Simulation summary

tetragonal CHN in I4mm (at 2 GPa) was studied in PBEsol+D3(BJ), where its CBM effective mass equals 1.74 m_e.

Cu3In2Sn in Amm2 was studied in PET-OMAD-S (machine-learned potential), where its ΔEf equals 0.13 eV per atom.

UNiP2 in P4/nmm (+1.5% biaxial strain in the (001) plane, other dimensions held) was studied in r2SCAN, where its N(E) within ~0.2 eV of EF equals 0.683 states/eV per atom, its spin polarization P close to the Fermi level equals 65.95 % and its maximum local spin moment equals 1.748 μB.

WVNb2 in P4/mmm was studied in MACE-MPA-0 (machine-learned potential), where its elastic modulus C44 equals 15.92 GPa, its ν_VRH equals 0.405, its vL (polycrystal) equals 4.846 km/s, its vt (polycrystal) equals 1.936 km/s and its Debye temperature (elastic) equals 256.4 K.

Within rVV10, Pt6MnTa in P4/mmm is found to have an elastic modulus C13 of 180.2 GPa, an elastic modulus C33 of 317.2 GPa, an elastic modulus C44 of 125.1 GPa, a maximum local spin moment of 4.099 μB, an orbital moment m_orb of the most strongly magnetic element of 0.035 μB and a ν_VRH of 0.314.

Pd14PtFe in Amm2 was studied in PET-OMat-S (machine-learned potential), where its volume equals 15.2 Å³/atom.

CoTeCl in P-1 (constrained to the CoSeCl lattice) was studied in DD-RSH-CAM, where its calculated minimum direct band gap equals 2.083 eV.

Within MS1, ZrTi6Sn4 in R-3m (-1% biaxial strain in the (0001) plane) is found to have a N(E) within ~0.4 eV of EF of 0.969 states/eV per atom.

Within r2SCAN+D3(BJ), C2H18CdN2O12S2 in P-1 (+0.8% isotropic strain within the (001) plane) (remark: doubtful) is found to have a hole effective mass (harmonic mean over directions) of 3.921 m_e.

Within HISS, UKF6 in R-3 (remark: doubtful) is found to have a lowest q = 0 optical phonon frequency ν_opt (minus sign if imaginary) of 50.58 cm^-1.

Within HSE06, La3Co7Pd2 in R-3m is found to have a net magnetization of 0.93 μB/atom.

Ba2KO6Br in R-3 was studied in r2SCAN50, where its calculated VBM–CBM gap equals 7.26 eV.